DFT results

ordered Sc0.5In0.25Al0.25N in R-3m by PBEsol -> lowest Γ-point phonon frequency excluding acoustic modes (imaginary reported as negative) 118.0 1/cm
InAg2Sb in Pmm2 by PET-OMAD-S (machine-learned potential) -> V/N 21.1 Å^3/atom
alpha-BiLi by PBE -> lattice constant a 3.360 Å, length of lattice vector c 4.264 Å, crystal density 7.448 g/cm³, average nearest-neighbor distance ⟨dNN⟩ 3.192 Å, mean Bi–neighbor distance (12 nearest neighbors) 3.248 Å; vs measured: a = 3.361 Å (tetragonally distorted CsCl (AuCu type), CsCl-like cell, one formula unit), density = 7.43 g/cm³ (tetragonal, X-ray)
PdNiSi2 in P4mm, (110) surface, 4.6 Å film by PBEsol -> E_vac − EF 4.91 eV
CaF2-type CoSi2, neutral v_Si center, 24-site supercell by r2SCAN -> D(E) averaged from about 0.4 eV below to about 0.4 eV above EF 0.406 states/eV per atom
ordered NiGe0.5Si0.5 in Pmc21 by RPBE -> V/N 13.4 Å^3/atom
CaO3Ta in R-3m by PBEsol -> D(E) averaged from about 0.4 eV below to about 0.4 eV above EF 0.231 states/eV per atom
(10-10) BiLi3 surface in P63/mmc, d_slab = 8.3 Å by PBE -> surface energy per unit area 0.86 J/m^2